First-principles data

compound & symmetry & case & functional & remark & result \\
\hline
Zr(NMe2)4 adsorbed on 4H-SiC(0001), with one OH on each top Si atom & - & coverage 1.02 per nm², intact & RPBE-D3//r2SCAN+rVV10 & not checked against measurements; an idealized termination; at best metastable, as a reacted form is lower in r2SCAN+rVV10 & adsorption energy (negative if bound) -0.80 eV \\
solid Ga2(C2H6NO)2(Me)4 (C2H6NO has SMILES CN(C)[O-]) & - & molecular crystal, space group P21/c, 2 formula units per primitive cell & rev-vdW-DF2 & this method missed its lab check on differences between like compounds; melting and decomposition are ignored; this method overstates metal-organics' vapor pressures, on average over tenfold; this functional's sublimation energies depend on the pseudopotentials & log10 of the vapor pressure in Pa (25 °C) -0.4; log10 of the vapor pressure in Pa (75 °C) 2.0; log10 of the vapor pressure in Pa (125 °C) 3.9; sublimation temperature at a vapor pressure of 1 Torr 350 K \\
product adduct in the gas-phase ligand-exchange reaction of TaF5 with AlCl3 to give TaClF4 and AlCl2F & - & singlet spin state & ωB97X-D3(BJ) & - & Al-F distance (bond that the reaction forms) 1.79 Å; Al-F Mayer bond order (bond that the reaction forms) 0.66 \\
hafnon (hafnium orthosilicate) & - & Al-on-Si substitution, charge -1, D2d symmetry, local vibrational mode: the only one, 2-fold degenerate, in a phonon gap & RPBE at r2SCAN's lattice & its lab check passed, but had no case like this & harmonic wavenumber 834 cm-1 \\
hydroxylated α-Al2O3(0001), with 15.3 bridging OH per nm² & - & C atom (in C4H12NSi; bonded to 3 H and C; one of 3 alike) of the adsorbed product of the step O-H* + SiH2(NHtBu)2 → O-SiH2(NHtBu)* + tBuNH2, coverage 0.73 per nm² & r2SCAN ΔSCF on r2SCAN+rVV10 geometries & its lab check passed, but had no case like this; the product may have lower forms & core-level C 1s binding energy (from the vacuum level of the adsorbate-free surface, calibrated to one measured line) 289.47 eV \\
amorphous InGaZnO_x (In/Ga/Zn molar ratio 10/1/1) & - & In atom (bonded to 5 O; 2.83 Å from the defect) at interstitial H (charge +1; as a hydroxyl; nearest metals Zn at 2.4 Å, In at 2.6 Å, Ga at 2.6 Å, In at 2.7 Å and In at 2.8 Å) & LAK on r2SCAN geometries & such values missed their lab check, which had only other elements; a learned potential made the glass & quadrupole coupling C_Q of ¹¹⁵In 282 MHz \\
W-substituted SnO$_{2}$ (P42/mnm, 3.12% of the Sn sublattice, dopant concentration 8.6×10²⁰ cm⁻³) & - & neutral dopants on a regular lattice, r2SCAN cell of the dopant-free crystal, SOC off & TASK on r2SCAN geometries & not checked against measurements; dopant states pin the Fermi level, so the carrier count is an estimate & mean energy of the second-lowest majority-spin W d level in the conduction band (above the valence band edge) 3.83 eV; bottom of the second-lowest majority-spin W d level in the conduction band (above the valence band edge) 3.83 eV; top of the second-lowest majority-spin W d level in the conduction band (above the valence band edge) 3.84 eV; filling of the second-lowest majority-spin W d level in the conduction band 0.0 %; share on W of the second-lowest majority-spin W d level in the conduction band 75 % \\
silicon & Fd-3m & chromium interstitial at the extrinsic Frank partial, Burgers vector 1/3⟨111⟩, line along ⟨110⟩, fault plane (111), core structure: 5/7 ring, with every atom fourfold, one defect per 15.4 Å of line & dielectric-dependent r2SCAN hybrid on r2SCAN geometries & the same calculation in r2SCAN missed its lab check & binding energy to the dislocation (positive if they attract, charge +1) 0.42 eV \\
gas-phase reaction GaCl(OiPr)2 → GaCl(OiPr) + OiPr & - & - & r2SCAN-D4//PBE0-D3(BJ) & not checked against measurements & bond dissociation enthalpy at 298 K 343.9 kJ/mol \\
MoO$_{2}$Cl$_{2}$/Mo(110) & - & - & optB88-vdW//rev-vdW-DF2 & the same calculation in rev-vdW-DF2 missed its lab check on binding energies & harmonic free energy of adsorption at 10 Pa (200 °C) -3.54 eV; harmonic free energy of adsorption at 10 Pa (300 °C) -3.25 eV; harmonic free energy of adsorption at 10 Pa (400 °C) -2.97 eV \\
an isolated pair of neutral Se and Sn atoms & - & lowest electronic state found, classical scattering by the repulsive part of the potential, by centre-of-mass energy & scalar-relativistic ωB97M-V & not checked against measurements & momentum-transfer cross section (at 100 eV) 4.77 Å²; momentum-transfer cross section (at 300 eV) 3.05 Å²; momentum-transfer cross section (at 1000 eV) 1.72 Å²; momentum-transfer cross section (at 3000 eV) 0.893 Å² \\
antiparallel PtSe$_{2}$/ZrS$_{2}$ heterobilayer with AbC AcB stacking (PtSe$_{2}$ on top) & - & stacking listed bottom to top, anions in uppercase, layers strained to a common in-plane lattice constant & rev-vdW-DF2 & not checked against measurements & valence band maximum relative to the vacuum above -5.809 eV; conduction band minimum relative to the vacuum above -5.443 eV \\
low-density a-InGaZnO$_{4}$ (ρ = 5.53 g/cm³) & - & O atom (bonded to 1 In, 1 Ga and 1 Zn at 1.82 to 2.09 Å), defect-free, melt-quenched sample 3 & HSE06 on r2SCAN geometries & such values missed their lab check; a learned potential made the glass & quadrupole coupling C_Q of ¹⁷O 4.95 MHz \\
reaction 1/2 [CoCl2]2(g) + 6 SiH3Cl(g) → CoSi2(s) + 4 SiCl2(g) + 9 H2(g) & - & - & ωB97M(2) with measured sublimation enthalpies and rev-vdW-DF2's formation energy of the solid & the same calculation in ωB97M-V missed its lab check & reaction enthalpy at 298 K 2.40 eV \\
gaseous Co2(CO)8 & - & name: dicobalt octacarbonyl & ωB97M-V//ωB97X-D3(BJ) & not checked against measurements; the double hybrid and the other functionals disagree; spin-contaminated & adiabatic electron affinity (the anion is rearranged) 2.01 eV \\
surface step Ir(CF$_{3}$C(O)CC(CF$_{3}$)O)(CO)$_{2}$* → Ir(CO)$_{2}$* + CF$_{3}$C(O)CC(CF$_{3}$)O* on the Ir(111) surface & - & - & rev-vdW-DF2 & this method puts whole depositions too far uphill & reaction energy (each species adsorbed separately) 0.15 eV \\
cobalt monosilicide & P2$_{1}$3 & freestanding 0.66-nm-thick (100)-oriented thin film, 12 atomic layers, both surfaces Co/Si-terminated and cleaved 0.87 Å above the next Co/Si layer & r2SCAN meta-GGA & magnetic here, unlike the bulk, perhaps spuriously; functionals differ widely on its moments & largest atomic magnetic moment 0.85 μB; lowest atomic magnetic moment (negative if opposed to the largest) -0.04 μB; net sum of the atomic magnetic moments (per 12-atom cell) 3.16 μB \\
an isolated pair of neutral Ga and Os atoms & - & lowest electronic state found, spin-unrestricted & scalar-relativistic MP2 & unlike r2SCAN's & net number of unpaired spins (1.5 Å apart) 1 \\
gaseous RuF2(NH2) & - & name: amidodifluororuthenium & r2SCAN-D4//ωB97X-D3(BJ) & not checked against measurements & anion vertical detachment energy 1.98 eV \\
O_i defect in amorphous In-Zn oxide, cation ratio In:Zn = 1:1 & - & at a site where it rests at charge 0 as a peroxide ion, with O bonded to In at 2.19 Å, In at 2.23 Å, In at 2.30 Å, and O bonded to Zn at 1.99 Å, In at 2.27 Å, Fermi level at the conduction band minimum, against ½O2 & HSE06 (relaxed in HSE06) & a learned potential made the glass; not checked against measurements, and a related check on crystals missed; one site in one model; includes a lasting rearrangement of the glass & formation energy (charge -1) 0.57 eV \\
formation of IrF$_{5}$* and CH$_{3}$CH(CH$_{2}$)CH$_{3}$* from Ir(CH$_{3}$CH(CH$_{2}$)CH$_{3}$)F$_{5}$* on IrAl(110) terminated by both Al and Ir atoms & - & - & RPBE//rev-vdW-DF2 & a bond is so stretched that an adsorbate may be little more than its pieces; the barrier may be far too high, as the path may not begin at the reactant's lowest pose; only an estimate, as no saddle converged & activation barrier from the adsorbed reactant 0.78 eV \\
cristobalite-like GeSe2 & I-42d & Br on Se's site & r2SCAN+rVV10 with HSE06 band edges & a further charge may be stable; this method missed its lab check & highest stable charge 1 e; lowest stable charge -1 e \\
slab model of the tetragonal Hf$_{0.5}$Zr$_{0.5}$O$_{2}$ (101) surface (P42/nmc, free-standing, 5 cation layers) & - & indices based on a 3.6 × 3.6 × 5.2 Å unit cell, layered Hf/Zr ordering, 3 adsorbed HCl per face, 45 Å² surface cell & r2SCAN+rVV10 & not checked against measurements; it may have no barrier to the lower form; only metastable & surface stress along the cell's 7.16 Å edge (positive if tensile) -2.47 N/m; surface stress perpendicular to the cell's 7.16 Å edge (positive if tensile) 0.01 N/m; magnitude of the shear surface stress along the cell's 7.16 Å edge 0.63 N/m \\
amorphous In-Ga-Zn oxide (In:Ga:Zn = 1:2:1) & - & O atom (bonded to 2 In, 1 Ga and 1 Zn; 3.25 Å from the defect) at interstitial H (charge -1; as a hydroxyl; nearest metals Ga at 2.5 Å, Ga at 2.6 Å, Ga at 2.6 Å, In at 2.7 Å and Ga at 3.4 Å) & LAK on r2SCAN geometries & such values missed their lab check; a learned potential made the glass; metals trap two of the electrons, and in HSE06 such forms are almost never as stable as charge +1; includes a lasting rearrangement of the glass & quadrupole coupling C_Q of ¹⁷O -1.92 MHz \\
Cl_Ni substitutional defect at the (110) twin boundary in MnP-type NiSi & - & solute on the Ni site 1.9 Å away from the interface plane, boundary area of 0.68 nm² per solute atom & r2SCAN meta-GGA & not checked against measurements & segregation energy from a substitutional site in bulk NiSi (negative if bound) -0.57 eV \\
RuCl4* + AlH3* → AlH3Cl* + RuCl3* on RuAl(100) (Al termination) & - & - & optB88-vdW//rev-vdW-DF2 & this method puts whole depositions too far uphill; a bond is so stretched that an adsorbate may be little more than its pieces & reaction energy (each species adsorbed separately) -0.64 eV \\
alpha-quartz SiO2 & P3221 & C on Si's site, charge -1, spin 1/2, about C1 symmetry, nucleus: O with 1 C at 1.36 Å and 1 Si at 1.63 Å, 1.36 Å from the atom with the most spin, the higher in isotropic coupling's size of 2 such & HSE06 hybrid DFT & this charge is never the stable one & net p spin on the atom (in its PAW sphere) 0.061 electrons \\
bare anatase TiO2(101) & - & reaction HfCl3* → HfCl2* + Cl* (further dissociation; following HfCl4 → HfCl3* + Cl*; the grafted Hf is bonded to three O of the surface), 1.16 nm² cell & ωB97M-V//r2SCAN+rVV10 & not checked against measurements & activation barrier 0.11 eV; reverse barrier 0.00 eV \\
V + Tc system (two neutral atoms in free space) & - & lowest-energy electronic solution found & scalar-relativistic r2SCAN & - & energy of the next electron configuration found above the lowest (1.2 Å apart) 0.86 eV; energy of the next electron configuration found above the lowest (1.3 Å apart) 0.80 eV; energy of the next electron configuration found above the lowest (1.4 Å apart) 0.85 eV; energy of the next electron configuration found above the lowest (1.5 Å apart) 0.97 eV \\
calcium-doped Hf$_{0.5}$Zr$_{0.5}$O$_{2}$, antipolar orthorhombic phase (Pbca), 3.12% of cation sites doped, 1.56% of oxygen sites vacant as compensation & - & epitaxially strained to the (001) plane of the polar phase at -3% biaxial strain, in its own lowest-energy orientation, single Zr$_{16}$Hf$_{15}$CaO$_{63}$ SQS & HSE06 on r2SCAN+rVV10 geometries & not checked against measurements & theoretical band gap (counting any defect levels) 5.5 eV \\
the gas-phase reaction [GeMe2]2 → 2 GeMe2 & - & - & PBE0-D3(BJ) & not checked against measurements; a structure keeps a stray imaginary mode & dissociation enthalpy at 298 K 167.3 kJ/mol; reaction entropy at 298 K and 1 bar 173 J/(mol K) \\
Al-terminated θ-CuAl2(110) under a thin melt-quenched SiOCH layer & - & layer of 53 atoms per nm², mean of 2 samples, cut with its top layer 1.35 Å above the next (Al) layer, termination variant 1, 163 Å² surface cell & r2SCAN + Boltzmann transport & this method missed its lab check on pure metals; a learned potential made the layer & diffuseness 1 - p of electron scattering (share of drift momentum lost, 0 if specular) 0.641; added resistivity times thickness per surface of a thick film (averaged over current directions) 8.40 μΩ cm nm; added resistivity times thickness per surface of a thick film (current along [001]) 7.57 μΩ cm nm; added resistivity times thickness per surface of a thick film (current along [1-10]) 9.22 μΩ cm nm \\